Computed values

crystal; space group; case; functional; remark; result; observed
trigonal InBNAs; P3m1; -; LAK; -; computed E_gap 0.00 eV; -
YInN2; P4/mmm; -; DFT (LDA); without LO-TO splitting; highest optical phonon frequency at Γ 471 cm^-1; -
trigonal NbMoN2; P-3m1; +1% uniaxial deformation along [0001]; DFT (r2SCAN); -; average DOS within approximately ±0.2 eV of the Fermi level 0.394 states/eV per atom; -
rhombohedral InAlSe3; R-3; -; DFT (LDA); -; computed E_gap 0.00 eV; -
Pb2GeSn; Pmm2; -; PET-MAD-S 1.6 (machine-learned potential); -; "Voigt–Reuss–Hill shear modulus 16.80 GPa; VRH-averaged elastic modulus E 44.30 GPa; νH 0.318; polycrystalline longitudinal sound velocity 2.967 km s⁻¹; isotropic aggregate VS 1.533 km s⁻¹; elastic-constant Debye temperature TD 155.9 K"; -
trigonal TaW2Mo2C5; P3m1; P3m1 chemical order, 7% hetero-pairs; DFT (LDA); doubtful: it includes the strain energy of another functional's geometry; E_rel (reference: P3m1 ordering, 20% unlike pairs) -0.272 meV/atom; -
rhombohedral Li2BiNbO6; R-3; -; vdW-DF; -; computed E_gap 0.75 eV; -
ilmenite-type magnesium metastannate; -; P = 2.5 GPa; DFT (LDA); -; computed E_gap 2.99 eV; MgSnO3 (phase not stated): optical gap = 3.38 eV (film, direct allowed, spray-deposited from 1:1 Mg:Sn solution, annealed at 500 C, Tauc plot)
tetragonal KCoF3 (potassium cobalt trifluoride); P4/mmm; P = 3 GPa; DFT (PBEsol); -; magnetic moment 0.00 Bohr magnetons per atom; -
trigonal Hf2WMo3N6; P3m1; P = 2 GPa; DFT (r2SCAN); -; relative volume variation -0.608 %; -
ZrTiSiGe; Pm; -; PET-OMAD-S (machine-learned potential); without LO-TO splitting; highest optical phonon frequency at Γ 346 cm^-1; -
In2TeSe; -; freestanding sheet; DFT (PBEsol); -; "cell length a 4.145 Å; mean nearest-neighbour distance 2.734 Å; thickness d from the bottommost to the topmost atom 5.440 Å"; -
orthorhombic Re2RuPtSi2; Pmn2_1; biaxially strained by +1.6% in the (010) plane, cell otherwise fixed; MACE-MPA-0 (machine-learned potential); -; "elastic strain energy 14.24 meV/atom; average in-plane stress (σxx + σyy)/2 (tensile > 0) 9.708 GPa"; -
orthorhombic NaY2CuS4; Cmcm; -0.75% uniaxial deformation along [001]; DFT (PBEsol); -; "elastic strain energy 0.317 meV/atom; uniaxial stress σ (positive in tension) -0.643 GPa"; -
cubic cesium zirconium iodide; -; -; DFT (PBE); doubtful; hole eff. mass (directional harmonic avg.) 0.938 m0; -
tetragonal LaCuOSe (lanthanum copper oxyselenide); P4/nmm; biaxial ε∥ = -1%, (110) plane; AM05; -; "hole eff. mass (directional harmonic avg.) 0.564 m0; elastic strain energy 1.487 meV/atom; average in-plane stress (σxx + σyy)/2 (tensile > 0) -1.358 GPa"; LaCuOSe (P4/nmm): hole mass = 1.6 m_e (1.7e+21 carriers per cm³, 298 K, Mg-doped, degenerate p-type, epitaxial film, free-carrier absorption)
monoclinic AgAlSeTe; Cc; biaxial ε∥ = -2.4%, (001) plane; DFT (PBE); -; "cell length a 8.583 Å; b-axis lattice constant 8.589 Å; lattice constant c 7.298 Å; density ρ 5.106 g cm⁻³; mean nearest-neighbour distance 2.540 Å; minimum first-shell coordination distance d_min of Ag 2.663 Å"; -
hexagonal WSSe; P-6m2; -; r2SCAN+D3(BJ); -; E_form -0.80 eV/atom; -
In3GaTe4; -; sheet, +4.5% biaxial strain in its plane; BLYP; doubtful; hole eff. mass (directional harmonic avg.) 1.103 m0; -
tetragonal CrNbN2; P4/mmm; -; DFT (r2SCAN); -; "average DOS within approximately ±0.2 eV of the Fermi level 0.433 states/eV per atom; mean Fermi speed 6.145 10⁵ m/s; spin polarisation of the electronic states near the Fermi level 11.68 %; maximum local spin moment 2.851 μB"; -
LiHfZr2; Pmm2; at 3 GPa; DFT (PBEsol); -; "longest Hf bond length in the first coordination shell 3.163 Å; relative volume variation -3.853 %"; -
AlN; -; sheet, +1.6% biaxial strain in its plane; DFT (PBE); -; E_vac − E_CBM 2.58 eV; -
BaSrNBr; R3m; -; DFT (PBE); -; lowest ω_opt(Γ) (< 0 if imaginary) 64.98 cm^-1; -
trigonal GeSi5; P3m1; P = 4 GPa; DFT (PBE); without LO-TO splitting; highest optical phonon frequency at Γ 514 cm^-1; -